Q: What does HSE06 + transition-state theory with r²SCAN prefactors give for H interstitial in amorphous In-Sn-O (In:Sn = 5:1) (number of atoms: 155, sample index: 6) (remark: a learned potential made the glass; the activation energy is too high, to judge by measurements on In-Ga-Zn oxides)?
A: The activation energy of diffusion for the defect in the +1 charge state, 100–400 °C is 1.18 eV and the Arrhenius pre-exponential of the diffusivity as log10(D_0 in cm²/s), q = +1, T = 100–400 °C is -1.1.